Simulation summary

r²SCAN + harmonic transition-state theory run on copper dialuminide (CuAl2) (space group #140), B(i) migration, in the fastest direction, along [001], under 1 bar each of B2H6 and H2, as if the solution stayed dilute and no compound formed (remark: not checked against measurements; beyond the dilute limit, so only a formal value) finished: log10 permeability in atoms/(m·s) at 800 °C = 21.3
PBEsol + harmonic transition-state theory on rescaled r²SCAN geometries and vibrations run on TiAlN2 (space group I41/amd), H migration by the interstitial mechanism, no tunneling, in the fastest direction, within the (001) plane, under 1 bar of H2, as if the solution stayed dilute and no compound formed (remark: not checked against measurements) finished: log10 permeability in atoms/(m·s) at 100 °C = -16.1, log10 permeability in atoms/(m·s) at 400 °C = -0.5, log10 permeability in atoms/(m·s) at 800 °C = 6.8
PBEsol + harmonic transition-state theory on rescaled r²SCAN geometries and vibrations run on IrAl (space group Pm-3m), Cl migration by the interstitial mechanism, under 1 bar each of HCl and H2, as if the solution stayed dilute and no compound formed (remark: not checked against measurements; the real crystal is probably full of vacancies, unlike this ideal one; the small cell strains the interstitial, raising its energy; the small cell strains the saddle, raising its energy) finished: log10 permeability in atoms/(m·s) at 100 °C = -109.0, log10 permeability in atoms/(m·s) at 400 °C = -52.7, log10 permeability in atoms/(m·s) at 800 °C = -26.6
RPBE + harmonic transition-state theory on rescaled r²SCAN geometries and vibrations run on W (space group Im-3m), I migration by the interstitial mechanism, under 1 bar each of HI and H2, as if the solution stayed dilute and no compound formed (remark: not checked against measurements; the small cell strains the interstitial, raising its energy; the small cell strains the saddle, raising its energy) finished: log10 permeability in atoms/(m·s) at 100 °C = -180.8, log10 permeability in atoms/(m·s) at 400 °C = -92.9, log10 permeability in atoms/(m·s) at 800 °C = -52.0
RPBE + harmonic transition-state theory on rescaled r²SCAN geometries and vibrations run on Al3Sc (space group Pm-3m), Ar migration by the interstitial mechanism, at rest Ar takes a site of Al and pushes that atom out, under 1 bar of Ar, as if the solution stayed dilute and no compound formed (remark: not checked against measurements; the small cell strains the interstitial, raising its energy) finished: log10 permeability in atoms/(m·s) at 100 °C = -115.2, log10 permeability in atoms/(m·s) at 400 °C = -56.8, log10 permeability in atoms/(m·s) at 800 °C = -29.7
r²SCAN+rVV10 + harmonic transition-state theory on rescaled r²SCAN geometries and vibrations run on purple plague (AuAl2) (space group #225), Cl(i) migration, under 1 bar each of HCl and H2, as if the solution stayed dilute and no compound formed (remark: not checked against measurements; the barrier differs much at the rougher settings that chose the path; reaching this path from the most stable site may cost more) finished: log10 permeability in atoms/(m·s) at 100 °C = -28.5, log10 permeability in atoms/(m·s) at 400 °C = -8.0, log10 permeability in atoms/(m·s) at 800 °C = 1.6
RPBE + harmonic transition-state theory on rescaled r²SCAN geometries and vibrations run on trinickel silicide (Ni3Si) (space group #221), O(i) migration, under 1 bar each of H2O and H2, as if the solution stayed dilute and no compound formed (remark: not checked against measurements) finished: log10 permeability in atoms/(m·s) at 100 °C = -36.0, log10 permeability in atoms/(m·s) at 400 °C = -10.8, log10 permeability in atoms/(m·s) at 800 °C = 1.1
PBEsol + harmonic transition-state theory on rescaled r²SCAN geometries and vibrations run on Hf (space group P63/mmc), H migration by the interstitial mechanism, no tunneling, in the fastest direction, nearly isotropic, under 1 bar of H2, as if the solution stayed dilute and no compound formed (remark: the same calculation in r2SCAN missed its lab check on activation energies; beyond the dilute limit, so only a formal value) finished: log10 permeability in atoms/(m·s) at 100 °C = 18.5, log10 permeability in atoms/(m·s) at 400 °C = 18.9, log10 permeability in atoms/(m·s) at 800 °C = 19.2
r²SCAN + harmonic transition-state theory run on trinickel aluminide (Ni3Al) (space group #221), Cl(i) migration, under 1 bar of Cl2, as if the solution stayed dilute and no compound formed (remark: not checked against measurements; run without spin, though r2SCAN would give the crystal moments; the small cell strains the interstitial, raising its energy; the small cell strains the saddle, raising its energy) finished: log10 permeability in atoms/(m·s) at 100 °C = -54.2, log10 permeability in atoms/(m·s) at 400 °C = -22.2, log10 permeability in atoms/(m·s) at 800 °C = -7.3
r²SCAN+rVV10 + harmonic transition-state theory on rescaled r²SCAN geometries and vibrations run on titanium aluminide (TiAl) (space group #123), S(i) migration, in the fastest direction, along [001], under 1 bar of S2, as if the solution stayed dilute and no compound formed (remark: not checked against measurements; run without spin, though r2SCAN would give the crystal moments) finished: log10 permeability in atoms/(m·s) at 400 °C = 5.4, log10 permeability in atoms/(m·s) at 800 °C = 10.1